Calculated properties

With HSE06 hybrid DFT, we obtain for In2Sc3Y2N7 (R3m) (-1.5% biaxial strain in the (0001) plane) a strain perpendicular to the (0001) plane of 0.741 %. Calculations on ZnMg5O6 (P-3m1) (+2.25% biaxial strain in the (0001) plane) with r2SCAN meta-GGA yield a strain perpendicular to the (0001) plane of -0.937 %. With r2SCAN meta-GGA, we obtain for Pd2Ti2GeSi (R3m) (+1.2% biaxial strain in the (0001) plane) a strain perpendicular to the (0001) plane of -0.861 %. Calculations on HgZn7S6Te2 (P3m1) (+1% biaxial strain in the (0001) plane) with r2SCAN meta-GGA yield a strain perpendicular to the (0001) plane of -0.603 %. With r2SCAN+D3(BJ), we obtain for Sn3HfSSe7 (P3m1) (+1.2% biaxial strain in the (0001) plane) a strain perpendicular to the (0001) plane of -0.893 %. With r2SCAN meta-GGA, we obtain for Ta2GaC MAX phase (P63/mmc) (-2.4% biaxial strain in the (0001) plane) a strain perpendicular to the (0001) plane of 2.319 %. Calculations on ZnCs4P2 (R-3m) (+1.6% biaxial strain in the (0001) plane) with r2SCAN meta-GGA yield a strain perpendicular to the (0001) plane of -0.625 %. With r2SCAN meta-GGA, we obtain for rhombohedral lanthanum gallium oxide (+3.6% biaxial strain in the (0001) plane) a strain perpendicular to the (0001) plane of -2.110 %.